crystal  system  functional  remark  result
non-crystalline In-Zn oxide of metal composition In:Zn = 1:3  O atom (bonded to 2 In and 2 Zn; to 2 In and 1 Zn without the defect; 3.65 Å from the defect) at interstitial H (charge +1; as a hydroxyl; nearest metals Zn at 2.3 Å, Zn at 2.5 Å, In at 2.8 Å, In at 2.8 Å and In at 3.0 Å)  r2SCAN  such values missed their lab check; a learned potential made the glass; includes a lasting rearrangement of the glass  NQCC C_Q for ¹⁷O 3.49 MHz; η (EFG) 0.39
amorphous In-Ga-Zn oxide (In:Ga:Zn = 2:1:2)  O atom (neighbours In at 2.09 Å (which has 4 O), In at 2.12 Å (5 O), Zn at 2.17 Å (4 O), In at 2.18 Å (5 O); 2.32 Å from the defect) at an O vacancy (charge +2; the missing O was bonded to 2 In, 1 Ga and 1 Zn; nearest metals Ga at 2.1 Å, Zn at 2.4 Å, In at 2.4 Å, In at 2.7 Å and Ga at 3.0 Å)  HSE06 on r²SCAN geometries  such values missed their lab check; a learned potential made the glass; includes a lasting rearrangement of the glass  NQCC C_Q for ¹⁷O 1.75 MHz; η (EFG) 0.48
non-crystalline Ga-Zn oxide of metal composition Ga:Zn = 2:1  O atom (bonded to 2 Ga and 1 Zn at 1.83 to 1.92 Å), non-defective cell, melt-quench realization 4  HSE06 on r²SCAN geometries  such values missed their lab check; a learned potential made the glass  NQCC C_Q for ¹⁷O 3.22 MHz
amorphous In-Zn oxide (In:Zn = 1:2)  O atom (bonded to 2 In and 2 Zn; 2.86 Å from the defect) at an O vacancy holding one H (charge -1; as H on metal; the missing O was bonded to 3 In and 1 Zn; nearest metals In at 2.2 Å, In at 2.2 Å, Zn at 2.3 Å, In at 2.3 Å and In at 3.1 Å)  HSE06 on r²SCAN geometries  such values missed their lab check; a learned potential made the glass; it may ionize in a larger cell; metals trap two of the electrons, and in HSE06 such forms are almost never as stable as charge +1  NQCC C_Q for ¹⁷O -2.86 MHz